Simulation summary

At the r2SCAN shifted to the HSE06 gap level, Mg2Pd3O8 (C2/m) shows a refractive index in the long-wavelength limit of 2.53, an ion-clamped dielectric constant of 6.38, a refractive index n (λ = 589 nm) of 2.72, a birefringence Δn at long wavelengths of 0.221, a 589 nm birefringence of 0.264 and an Abbe number of 8.8.